crystal & symmetry & system & method & remark & result \\
\hline
(2×2)-O/Ru(0001) (0.25 ML, hcp hollow) & - & I atom (bonded to Ti, and to Ru of the surface) of intact adsorbed TiI4, coverage 0.99 per nm² & RPBE ΔSCF on r2SCAN+rVV10 geometries & its lab check passed, but had no case like this; partly dissociated, with a bond stretched by over 18%; at best metastable, as a reacted form is lower; a bond of the surface opens & core-level I 3d5/2 binding energy (from the Fermi level, calibrated to one measured line) 619.41 eV \\
ordered Hf$_{0.5}$Zr$_{0.5}$O$_2$ & Pc & nearest-neighbor Sc$_{Hf}$–H$_{i}$ pair, polar orthorhombic phase, Hf and Zr in alternate (001) planes, charge -2, C1 symmetry, local vibrational mode: the 2nd highest of 3 & r²SCAN & - & share of the mode's kinetic energy (on the defect's H) 0.97 \\